Computed values

r2SCAN+rVV10 predicts that CsBiSeS [R3m] has a quadrupole coupling size (Bi) of 16.8 MHz, a highest NQR line (Bi) of 2.80 MHz, a field gradient Vzz (Se) of -2.16 ×10²¹ V/m², a field gradient's asymmetry (Se) of 0.00, a field gradient Vzz (S) of -2.19 ×10²¹ V/m² and a field gradient's asymmetry (S) of 0.00.